Q: What does vdW-DF3-opt1 give for Hf4S7Te in No. 6?
A: The average volume per atom is 23 Å^3/atom.

Q: What does DFT-HSE06 give for AlV2 in No. 69?
A: The calculated band gap is 0.0 eV.

Task: estimate the DFT-PBEsol result for Mg3HgO4 in P3m1.
Answer: bulk modulus B 111 GPa

Q: What does SOGGA give for HNbSe2 in No. 160?
A: The direction-averaged optical dielectric constant is 11.69 and the n_avg (long-wavelength limit, mean over directions) is 3.418.

Task: estimate the HSEsol result for Ca4AgZn in P4/mmm.
Answer: calculated band gap 0.0 eV

Q: What does DFT-HSE06 give for MgSe3Si in No. 148?
A: The calculated band gap is 1.6 eV.

Task: estimate the DFT-r2SCAN result for Ge2SiC in P-4m2 (+1.5% uniaxial strain along [110]).
Answer: average volume per atom 17 Å^3/atom

Q: What does HSE12s give for Hf5Si in No. 155?
A: The average volume per atom is 21 Å^3/atom.